Computed values

| formula | symmetry | case | functional | remark | surface energy γ [J m-2] |
|---|---|---|---|---|---|
| (0 1 0) W₃Mo₂Ni surface | Amm2, orthorhombic | 9.7 Å thick | HSE06 hybrid DFT | doubtful: it includes the strain energy of another functional's geometry | 3.4 |
| (0001) Ca₂Mg₄Zn surface | R-3m, rhombohedral | 7.4 Å thick | vdW-DF2 | - | 0.4 |
| Mg5AgIn4 | P4/mmm | (110) surface, 4.6 Å film | DFT (PBEsol) | - | 0.7 |
| (0 1 0) Bi₄SeTe₅ surface | C2/m, monoclinic | 6.5 Å thick | HSE06 hybrid DFT | doubtful: it includes the strain energy of another functional's geometry | 0.4 |
| (1 0 0) Rb₂NiCl₅ surface | I4mm, tetragonal | 7.0 Å thick | PBEsol+SOC | doubtful: it includes the strain energy of another functional's geometry | 0.1 |
| Ir4Ni | I4/m | (100) surface, 14.9 Å film | DFT (PBEsol) | - | 3.6 |
| (0 1 0) NaTmS₂O₈ surface | P2₁/m, monoclinic | 3.4 Å thick | DFT (PBEsol) | - | 0.4 |
| (0 1 0) ZrCoGe surface | Pnma, orthorhombic | 7.8 Å thick | WC | doubtful: it includes the strain energy of another functional's geometry | 2.5 |
| (11-20) Pt₃Ni₄ surface | R3m, rhombohedral | 6.6 Å thick | DFT (PBEsol) | - | 2.3 |
| (1 0 0) MgPt₅Al₂ surface | I4/mmm, tetragonal | 10.0 Å thick | r2SCAN+D3(BJ)-ATM | doubtful: it includes the strain energy of another functional's geometry | 2.0 |
| (0 0 1) pyrite-type lead dioxide surface | - | 5.4 Å thick | PBEsol+D3(BJ) | doubtful: it includes the strain energy of another functional's geometry | 1.4 |
| (1 1 0) La₂YNi surface | P4mm, tetragonal | 7.4 Å thick | r2SCAN meta-GGA | - | 0.8 |
| (0 1 0) SnSi₆C surface | Cm, monoclinic | 7.3 Å thick | DFT (PBEsol) | - | 1.1 |
| PbHg4Se5 | Imm2 | (100) surface, 4.4 Å film | HISS | doubtful: it includes the strain energy of another functional's geometry | 0.1 |
| (0001) Rh₇Co₂ surface | P-31m, trigonal | 12.8 Å thick | optB86b-vdW | not the ground state; doubtful: it includes the strain energy of another functional's geometry | 2.2 |
| NaO | P63/mmc | (11-20) surface, 3.7 Å film | HSE06 hybrid DFT | - | 0.6 |
| (1 0 0) WRuO₄ surface | Cmmm, orthorhombic | 6.8 Å thick | DFT (PBEsol) | - | 1.3 |
| (0 1 0) Pb₄SnSTe₄ surface | Cm, monoclinic | 4.6 Å thick | r2SCAN meta-GGA | doubtful: it includes the strain energy of another functional's geometry | 0.2 |
| Ca3Sn | P63/m | (10-11) surface, 12.4 Å film | HSEsol | doubtful: it includes the strain energy of another functional's geometry | 0.8 |
| (1 0 0) MgTiIrPt surface | I-4m2, tetragonal | 4.1 Å thick | r2SCAN meta-GGA | - | 1.8 |
| Al2BAs3 | Imm2 | (010) surface, 22.8 Å film | optPBE-vdW | - | 1.1 |
| Ta4WMo | P4/mmm | (110) surface, 4.5 Å film | EAM (force field) | - | 2.1 |
| (1 1 0) Ti₂NbIn surface | P4/mmm, tetragonal | 9.4 Å thick | MS1 | doubtful: it includes the strain energy of another functional's geometry | 1.8 |
| (1 0 0) LaZnAl surface | Imm2, orthorhombic | 4.6 Å thick | r2SCAN+D4 | - | 1.2 |